{"formula": "LuCu2", "sg": "Imma", "case": "(110) top surface, current along [1-11], single crystal with fully diffuse surfaces", "xc": "r²SCAN + a Boltzmann size-effect model", "remark": "not checked against measurements; its bulk resistivity comes from a calculation that missed its lab check", "resistivity of a 5 nm wide square wire at 295 K [μΩ·cm]": 52.4, "resistivity of a 10 nm wide square wire at 295 K [μΩ·cm]": 37.1, "resistivity of a 20 nm wide square wire at 295 K [μΩ·cm]": 29.4}
{"formula": "Ca2Pt2Cd", "sg": "#71", "case": "(010) single crystal, transport along [100], fully diffuse surface scattering (p = 0)", "xc": "r²SCAN + a Boltzmann size-effect model", "remark": "not checked against measurements; its bulk resistivity comes from a calculation that missed its lab check", "resistivity of a 5 nm wide square wire at 295 K [μΩ·cm]": 26.4, "resistivity of a 10 nm wide square wire at 295 K [μΩ·cm]": 17.4, "resistivity of a 20 nm wide square wire at 295 K [μΩ·cm]": 12.9}
{"formula": "TaIr", "sg": "#51", "case": "(101) single crystal, transport along [010], fully diffuse surface scattering (p = 0)", "xc": "PBEsol + a Boltzmann size-effect model", "remark": "not checked against measurements; its bulk resistivity comes from a calculation that missed its lab check; the lattice has imaginary phonons at 295 K in one or more functionals", "resistivity of a 5 nm wide square wire at 295 K [μΩ·cm]": 33.1, "resistivity of a 10 nm wide square wire at 295 K [μΩ·cm]": 29.2, "resistivity of a 20 nm wide square wire at 295 K [μΩ·cm]": 27.2}
{"formula": "WNi4", "sg": "I4/m", "case": "(001) top surface, current along [100], single crystal with fully diffuse surfaces", "xc": "r²SCAN + a Boltzmann size-effect model", "remark": "not checked against measurements; its bulk resistivity comes from a calculation that missed its lab check", "resistivity of a 5 nm wide square wire at 295 K [μΩ·cm]": 63.3, "resistivity of a 10 nm wide square wire at 295 K [μΩ·cm]": 47.6, "resistivity of a 20 nm wide square wire at 295 K [μΩ·cm]": 39.8}
{"formula": "HfAu3", "sg": "#59", "case": "top surface (100), transport along [001], monocrystalline, completely diffuse boundary scattering, cell chosen with a < b", "xc": "r²SCAN + a Boltzmann size-effect model", "remark": "not checked against measurements; its bulk resistivity comes from a calculation that missed its lab check", "resistivity of a 5 nm wide square wire at 295 K [μΩ·cm]": 76.5, "resistivity of a 10 nm wide square wire at 295 K [μΩ·cm]": 55.3, "resistivity of a 20 nm wide square wire at 295 K [μΩ·cm]": 44.5}